First-principles data

According to DFT-r2SCAN, interstitial Au at the perfect 60° dislocation in cubic Si (silicon) (space group Fd-3m) (Burgers vector 1/2⟨110⟩, line along ⟨110⟩, glide plane (111), core structure: glide set, with a 5/7 ring and its core atoms paired along the line, one defect per 15.4 Å of line) (remark: not checked against measurements) has a transition level above the bulk valence band (+1/0, in the bulk) of 0.68 eV and a transition level above the bulk valence band (0/-1, in the bulk) of 0.70 eV. According to DFT-r2SCAN, Sc on Ga's site at the threading edge (a-type) dislocation in GaN (space group P63mc) (Burgers vector 1/3⟨11-20⟩, line along [0001], glide plane (1-100), core structure: 5/7 ring, one defect per 10.4 Å of line) (remark: not checked against measurements) has a transition level above the bulk valence band (0/-1, at the core) of 1.82 eV. At the DFT-r2SCAN level, substitutional Sn on the Si site at the C core of the vacancy Frank partial in hexagonal SiC (silicon carbide) (space group P63mc) (4H polytype, b = 1/4[0001], line direction ⟨11-20⟩, fault plane (0001), lowest-energy core found, one defect every 12.3 Å along the line) (remark: not checked against measurements) shows a transition level above the bulk valence band (+2/+1, at the core) of 0.66 eV and a transition level above the bulk valence band (+1/0, at the core) of 0.89 eV.